Computed values

According to DFT (LDA), ordered WSe1.5Te0.5 in No. 26 (remark: doubtful: it includes the strain energy of another functional's geometry) has a ΔHf of -0.44 eV per atom.
At the DFT (LDA) level, InScYN3 in No. 107 (remark: doubtful: it includes the strain energy of another functional's geometry) shows a ΔHf of -1.46 eV per atom.
At the rev-vdW-DF2 level, a sheet of BaSnPCl in R3m (1 layer) shows a ΔHf of -1.17 eV per atom.
According to SevenNet-0+D3(BJ) (machine-learned potential), 1T-SnS2 has a ΔHf of -0.54 eV per atom. Experimentally, it has a formation enthalpy of -154 kJ/mol (298 K).
At the DFT (r2SCAN) level, ordered AlAs0.75Sb0.25 in No. 38 (remark: doubtful: it includes the strain energy of another functional's geometry) shows a ΔHf of -0.50 eV per atom.
At the LAK level, ordered PbGe0.5Si0.5O4 in No. 47 (remark: doubtful: it includes the strain energy of another functional's geometry) shows a ΔHf of -1.38 eV per atom.
According to MACE-MPA-0 (machine-learned potential), Li3AlGa2O6 in C2/m has a ΔHf of -2.35 eV per atom.
According to PET-OMat-S+D3(BJ) (machine-learned potential), Al3InSc2N6 in No. 157 has a ΔHf of -1.27 eV per atom.